First-principles data

Within DD-RSH-CAM, Be substituting for Sc in monoclinic ScAl7N8 (space group Cm, #8) (an ordered alloy) (remark: this charge state isn't settled) is found to have a dNN(Be–N) at q = +1 of 1.65 Å and a magnitude of the Be displacement from its lattice site for defect charge +1 of 0.48 Å.